Crystal; Space group; measured; Functional; Result
DyCd; Pm-3m, no. 221; -; r2SCAN; "r2SCAN plasma frequency 4.32 eV; electrical resistivity of a square nanowire 8 nm wide at 300 K (r2SCAN) 49.8 μΩ·cm; phonon-limited electrical resistivity at 77 K from the Ziman formula 7.73 μΩ·cm; Drude mean free time of electrons at 300 K from the r2SCAN functional 7.3 fs; phonon-limited (1/ρ)(dρ/dT) at T = 300 K from r2SCAN 0.342 % per K; ρ_max/ρ_min over crystal directions in r2SCAN 1.00"
Mg2Ag5; C2/c; -; r2SCAN; magnetic moment 0.00 Bohr magnetons per atom
cubic BaF2; Fm-3m; bulk modulus 56.82 GPa (298 K, isothermal); r2SCAN; B0 61 GPa
TiTa2Mo; Immm; -; isotropic Eliashberg theory in r2SCAN; Tc obtained from the isotropic Eliashberg equations with the r²SCAN functional 4.0 K